Crystal	Space group	Method	Result
Ir4NiMo5	P4/mmm	DFT-r2SCAN	volume 14.4 Å³/atom
Cu2CaGe2	I4/mmm	DFT-r2SCAN	energy of formation -0.41 eV/atom
Ga2InSr4	R-3m	DFT-r2SCAN	interband ε2 (0.5 eV) 40; interband ε2 (0.75 eV) 37; interband ε2 (1 eV) 31; interband ε2 (1.25 eV) 33; interband ε2 (1.5 eV) 25; interband ε2 (2 eV) 16
In2MnHf6	P-62m	DFT-r2SCAN	states at Fermi level with spin-orbit coupling 0.62 per eV per atom
Ga7AlO12	P-1	r²SCAN shifted to the HSE06 gap	refractive index at long wavelengths 1.84; electronic permittivity 3.39; refractive index at 589 nm 1.87; birefringence at long wavelengths 0.022; birefringence at 589 nm 0.020; Abbe number 46
Hf4ON	P21/c	DFT-r2SCAN	energy of formation -1.62 eV/atom
NpCe2Tl2S6	C2/m	r²SCAN+rVV10	electron mass (along b) 9.5 m_e; electron mass (at 2° from a) 12 m_e; electron mass (at 2° from the normal to the ab plane) 26 m_e
C32H22As2N4O2	P-1	r²SCAN+rVV10	electrons per atom (filled shells, C 2p) 2.9; band centre from the valence band top (filled shells, C 2p) -4.47 eV; electrons per atom (filled shells, H 1s) 0.7; band centre from the valence band top (filled shells, H 1s) -5.53 eV; electrons per atom (filled shells, As 4s) 0.9; band centre from the valence band top (filled shells, As 4s) -10.57 eV
Zn2PtIr2MgY3	Amm2	DFT-r2SCAN	permittivity at 633 nm (ε1) -6.4; permittivity at 633 nm (ε2) 19
SrCuCoF6	C2	r²SCAN+U shifted to the HSE06 gap	onset of direct absorption at 1 per μm 3.56 eV; computed onset above band gap 0.03 eV; onset of direct absorption at 10 per μm 7.10 eV; direct absorption at 589 nm 0.00 per μm; efficiency of an ideal solar cell 0.5 μm thick by direct absorption 0.6 %
CrMoWTa	F-43m	DFT-r2SCAN	interband ε2 (3 eV) 24; interband ε2 (5 eV) 13
Cs3Pb2Br7	I4/mmm	DFT-HSE06	computed least direct gap 2.59 eV; computed band gap with spin-orbit coupling 1.59 eV; computed least direct gap with spin-orbit coupling 1.59 eV